In experiments on bulk ZnO (P63mc), the band gap is 3.34 eV. WC predicts that the (001) surface plane of B1 zinc monoxide (12.8 Å slab) has a computed electronic band gap of 0.80 eV. GGA-PBE predicts that ordered CdSe<sub>0.25</sub>S<sub>0.75</sub> [Pm-3m] has a compression modulus of 70 GPa. GGA-PBEsol predicts that a Vac<sub>O</sub><sup>0</sup> center (site 2 of 3) in sodium tin oxide (Na<sub>4</sub>SnO<sub>3</sub>) [P1] (32-atom supercell, referenced to the pure elements) has a formation energy of 4.34 eV. GGA-PBEsol gives ordered Sc<sub>0.2</sub>In<sub>0.4</sub>Al<sub>0.4</sub>N [R3m] a lattice constant a of 3.329 Å and a lattice parameter c of 41.20 Å.